DFT results

DFT (PBEsol) predicts that cadmium substituting for iron (Cd_Fe) in cubic Cs₂RbFeF₆ (cesium rubidium iron fluoride) (Fm3̄m, no. 225) (1 in every 4 substituted) has a substitutional energy of 1.94 eV.
BEEF-vdW gives ruthenium substituting for platinum (Ru_Pt) (11-fold site) in trigonal Pt₂Ge (platinum germanide) (P31m, no. 157) (1 in every 18 substituted) (remark: doubtful: it includes the strain energy of another functional's geometry) a substitutional energy of 0.90 eV.
r²SCAN+D3(BJ)-ATM gives rubidium substituting for barium (Rb_Ba) in rhombohedral Ba₃W₂O₉ (barium tungsten oxide) (R3̄c, no. 167) (1 in every 6 substituted) (remark: doubtful: it includes the strain energy of another functional's geometry) a substitutional energy of 5.01 eV.
DFT-LDA gives S substituting for As (site 2 of 6) in In6GaPAs6 (Cm) (1 in 18) (remark: doubtful: it includes the strain energy of another functional's geometry) a substitutional energy of -0.43 eV.
r²SCAN+D3(BJ)-ATM+SOC predicts that barium substituting for lanthanum (Ba_La) (13-fold site) in tetragonal intermetallic Mg₃La₄Y (P4/mmm, no. 123) (1 in every 16 substituted) (remark: doubtful: it includes the strain energy of another functional's geometry) has a substitutional energy of 0.56 eV.
DFT-LDA gives silicon substituting for palladium (Si_Pd) (site 2 of 2) in D022 InPd₃ (1 in every 24 substituted) (remark: doubtful: it includes the strain energy of another functional's geometry) a substitutional energy of 0.25 eV.
TPSS gives iridium substituting for tantalum (Ir_Ta) in monoclinic indium orthotantalate (1 in every 4 substituted) (remark: doubtful: it includes the strain energy of another functional's geometry) a substitutional energy of 8.77 eV.
r2SCAN meta-GGA predicts that aluminum substituting for tantalum (Al_Ta) in M-type gadolinium orthotantalate (C2/c, no. 15) (1 in every 4 substituted) (remark: doubtful: it includes the strain energy of another functional's geometry) has a substitutional energy of 5.57 eV.
SCAN+rVV10 gives hafnium substituting for calcium (Hf_Ca) in triclinic CaGe₂O₅ (1 in every 4 substituted) (remark: doubtful: it includes the strain energy of another functional's geometry) a substitutional energy of 1.60 eV.
DFT (PBEsol) predicts that sulfur substituting for iodine (S_I) in cubic IORb₃ (Pm3̄m, no. 221) (1 in every 8 substituted) has a substitutional energy of 1.13 eV.
DFT (PBEsol) gives phosphorus substituting for antimony (P_Sb) in rhombohedral Sb₂Se₂Te (R3̄m, no. 166) (1 in every 14 substituted) (remark: doubtful: it includes the strain energy of another functional's geometry) a substitutional energy of 0.85 eV.
r²SCAN+rVV10 predicts that lanthanum substituting for strontium (La_Sr) (site 1 of 2) in trigonal Sr₃Fe₂CoO₉ (strontium iron cobalt oxide) (P3̄m1, no. 164) (1 in every 9 substituted) has a substitutional energy of -3.15 eV.
r2SCAN meta-GGA predicts that phosphorus substituting for oxygen (P_O) (6-fold site) in tetragonal Ca₆TaO₈ (calcium tantalum oxide) (I4/mmm, no. 139) (1 in every 16 substituted) has a substitutional energy of 5.07 eV.
HSE06 hybrid DFT gives germanium substituting for lead (Ge_Pb) in a sheet of AtFPb (1 in every 8 substituted) (remark: doubtful: it includes the strain energy of another functional's geometry) a substitutional energy of 1.46 eV.
r2SCAN meta-GGA predicts that gallium substituting for cadmium (Ga_Cd) (next to 4 Te) in orthorhombic ordered CdS₀.₂₅Te₀.₇₅ (Pmm2, no. 25) (1 in every 16 substituted) (remark: doubtful) has a substitutional energy of 1.09 eV.
r2SCAN meta-GGA predicts that bismuth substituting for palladium (Bi_Pd) in cubic palladium diselenide (PdSe₂) (Pa3̄, no. 205) (1 in every 8 substituted) has a substitutional energy of 0.92 eV.
r²SCAN+D4 predicts that arsenic substituting for selenium (As_Se) (6-fold site) in triclinic Sb₂SeTe₂ (P1̄, no. 2) (1 in every 6 substituted) (remark: doubtful: it includes the strain energy of another functional's geometry) has a substitutional energy of 1.01 eV.
vdW-DF2 predicts that molybdenum substituting for vanadium (Mo_V) (site 2 of 3) in monoclinic pentavanadium octasulfide (V₅S₈) (C2/m, no. 12) (1 in every 10 substituted) (remark: doubtful: it includes the strain energy of another functional's geometry) has a substitutional energy of 0.24 eV.
N12 predicts that gold substituting for niobium (Au_Nb) in monoclinic niobium tetratelluride (NbTe₄) (C2/c, no. 15) (1 in every 6 substituted) (remark: doubtful: it includes the strain energy of another functional's geometry) has a substitutional energy of 3.05 eV.
DFT (PBEsol) gives Pb substituting for Bi in LuBi2O4At (P4/mmm) (1 in 8) a substitutional energy of 0.76 eV.
r2SCAN meta-GGA predicts that C substituting for N (site 3 of 6) in ZrTiN2 (P4mm) (1 in 24) has a substitutional energy of 1.72 eV.
PET-OMat-S (machine-learned potential) predicts that zinc substituting for arsenic (Zn_As) in hexagonal LaPtAs (lanthanum platinum arsenide) (P6₃/mmc, no. 194) (1 in every 12 substituted) has a substitutional energy of 1.57 eV.
DFT (PBEsol) gives cadmium substituting for indium (Cd_In) in monoclinic intermetallic Au₃Ag₇In₂ (P2/m, no. 10) (1 in every 4 substituted) a substitutional energy of 0.19 eV.
DFT (PBEsol) predicts that S substituting for Se (site 4 of 6) in BiSb3Se6 (P21/m) (1 in 24) has a substitutional energy of -0.08 eV.